First-principles data

When monoclinic Zn6S3TeSe2 (#5) is calculated with DFT (LDA) (remark: doubtful: it includes the strain energy of another functional's geometry), the formation energy is -0.69 eV per atom. When Na2SnTeO6 (R3) (-2% uniaxial strain along [0001]) is calculated with hybrid DFT (HSE06), the computed band gap is 4.43 eV. We ran DFT (r2SCAN) on tetragonal Ga4Ti2Y (#139) and found that its phonon-limited resistivity at 300 K is 39.7 μΩ cm. When tetragonal Ga4Mg4P3N (#107) is calculated with BEEF-vdW, the density of states within about 0.4 eV of the Fermi level is 0.262 states/eV per atom.